DFT results

According to r²SCAN ΔSCF on r²SCAN+rVV10 geometries, a surface Zn atom (bonded to 3 O, and to C of the adsorbate; 1.7 Å below the adsorbate-free surface's top heavy atom) beside intact adsorbed Pt(MeCp)Me3 on clean a-InGaZnO₄ slab (coverage 0.86 per nm²) (remark: its lab check passed, but had no case like this; one small patch, and a learned potential made the glass; its calibration, in a metal, may not carry over) has a BE(Zn 2p3/2) relative to E_vac of the surface prior to adsorption (single-line experimental calibration) of 1027.38 eV.